Compound; System; Method; Minimum non-bonding separation of adsorbate Ti from surface S [Å]; Largest change in titanium-chlorine bond length on adsorption [Å]
TiCl4 adsorbed on a free monolayer of MoS2; coverage 0.72 per nm², intact; r2SCAN+rVV10; 3.92; 0.003